non-crystalline In–Ga–Zn oxide with [In]:[Ga]:[Zn] = 1:1:4, In atom (neighbours O at 2.11, 2.18, 2.21, 2.21, 2.22 and 2.53 Å; nearest metal Zn at 2.91 Å; 3.64 Å from the defect) at an O vacancy holding one H (charge 0; as H on metal; the missing O was bonded to 2 In and 2 Zn; nearest metals In at 1.9 Å, In at 2.2 Å, Zn at 2.3 Å, Zn at 2.5 Å and In at 3.5 Å) / LAK on r2SCAN geometries (remark: a learned potential made the glass; it may ionize in a larger cell; this form is never the stable one in HSE06) / site-projected s spin magnetisation (PAW sphere): 0.001 electrons / p-projected spin density integrated over the atomic PAW sphere: 0.001 electrons / nd↑ − nd↓ in the atom's PAW sphere: 0.000 electrons
gas-phase reaction Si(NEt2)(OMe)3 → Si(NHEt)(OMe)3 + C2H4 / ωB97M-V//PBE0-D3(BJ) (remark: not checked against measurements) / single-step barrier height in enthalpy at 298 K: 285.0 kJ mol⁻¹ / Gibbs free energy of activation at 298 K and 1 bar (one step): 287 kJ mol⁻¹ / Gibbs free energy of activation at 500 K and 1 bar (one step): 288 kJ mol⁻¹ / Gibbs free energy of activation at 700 K and 1 bar (one step): 288 kJ mol⁻¹
bare, unpassivated (100) TiN, F atom (bonded to Ti of the surface; one of 2 alike) of reacted XeF2 (split into Xe (on Ti) and 2 × F (on Ti)), areal coverage of 0.86 per square nanometer / PBEsol ΔSCF on r2SCAN+rVV10 geometries (remark: not checked against measurements; other products may be lower) / F 1s XPS chemical shift referenced to F bonded to Xe in the free XeF2 molecule after addition of the adsorbate-free surface's work function: -4.61 eV
zirconium silicate (space group I41/amd), V(Zr), ground-state structure at each charge state q / HSE06 (remark: a doubtful state; not checked against measurements) / formation energy relative to the unstrained crystal at -1.5% hydrostatic volume strain, charge -4, Fermi energy at the valence band edge: 283 meV / formation energy relative to the unstrained crystal at +1.5% hydrostatic volume strain, charge -4, Fermi energy at the valence band edge: -328 meV / formation energy at -2% (001) biaxial strain relative to the unstrained crystal, charge state -4, Fermi level at the valence band maximum: 238 meV / formation energy at +2% (001) biaxial strain relative to the unstrained crystal, charge state -4, Fermi level at the valence band maximum: -513 meV / strain-induced shift in formation energy for the lowest-energy defect orientation, uniaxial stress along [100], -1% strain, q = -4, EF = E_VBM: 71 meV / strain-induced shift in formation energy for the lowest-energy defect orientation, uniaxial stress along [100], +1% strain, q = -4, EF = E_VBM: -108 meV
4H-silicon carbide (space group P63mc), Fe(i), spin magnetic moments of 0 and 1 μB in charge states +2 and +1, respectively, metastable in charge state +1 / HISS (remark: a lower electronic state was found; such values missed their lab check) / vertical emission energy for radiative electron capture at charge state +2: 1.84 eV / vertical photoionisation energy for electron release from charge state +1: 2.76 eV / vertical emission energy for radiative capture of a hole by the defect in charge state +1: 0.92 eV / E_opt (vertical), hole photoionization to the valence band from charge +2: 1.84 eV
otherwise H-passivated Si(001)-(2×1) surface, band of the wag of SiH2 bonded to Ge and Si (one mode per cell) at the reacting site after the step Si2H6(g) → Si2H5* + H* (at the two atoms of one dimer (bare Si and bare Ge)), 2.4 nm² per periodic cell / r2SCAN+rVV10 (remark: the product may have lower forms) / harm. freq.: 691 cm⁻¹ / harmonic frequency ω of the deuterated analog (D for H): 524 cm⁻¹
Gd-doped, O-deficient tetragonal ZrO2 (P42/nmc) with Gd on 6.25% of cation sites and compensating vacancies on 1.56% of O sites, εxx = εyy = +1% referred to the polar phase's (111) plane, this phase's own lowest-energy orientation, one SQS realization, Zr30Gd2O63 / HSE06 on r2SCAN+rVV10 geometries (remark: the same calculation in r2SCAN+rVV10 missed its lab check) / relative energy (polar Pca2_1 film = 0): 4.3 meV per formula unit
clean (111) facet of Cu, inhibitor layer of pivalic acid (bound by tBuCOOH → C5H9O2* + ½ H2), grafting density 0.7 molecules/nm², 1.48 nm² simulation cell / r2SCAN+rVV10 / van der Waals surface coverage: 0.20 / diameter of the largest gap in the layer: 9.2 Å / mean molecular height above the surface, measured to the topmost atom: 5.8 Å
SiH2F(ads) on Si-terminated WSi2(112), tetragonal phase / rev-vdW-DF2 (remark: some starts fell apart, so it may be short-lived) / shortest Si(adsorbate)–Si(surface) bond length: 2.34 Å / F–Si bond length in the adsorbate: 1.62 Å / Si–H bond length in the adsorbate: 1.50 Å
the reaction MoI4* + H* → MoI3* + HI* on Si-terminated tetragonal MoSi2(112) / rev-vdW-DF2 (remark: this method missed its lab check; close to its periodic image, so may depend on the cell's size; further bonds break past the saddle) / reaction barrier referenced to the separately adsorbed reactants: 1.68 eV
t-Hf0.5Zr0.5O2 (P42/nmc), εxx = εyy = 0% referred to the polar phase's (001) plane, this phase's own lowest-energy orientation, one SQS realization, Hf16Zr16O64 / r2SCAN+rVV10 / effective coordination of Hf atoms: 6.4 / mean interatomic distance from Hf to its bonded neighbors: 2.134 Å / effective coordination of Zr atoms: 6.5 / mean interatomic distance from Zr to its bonded neighbors: 2.147 Å / effective coordination of O atoms: 3.2 / mean interatomic distance from O to its bonded neighbors: 2.140 Å
the reaction RhCl(PF3)2* + Al* → Rh(PF3)2* + AlCl* on Rh(111) / r2SCAN+rVV10//rev-vdW-DF2 (remark: this method puts whole depositions too far uphill; the slab's lower magnetic state isn't used) / reaction energy at infinite separation of the adsorbed species: -0.47 eV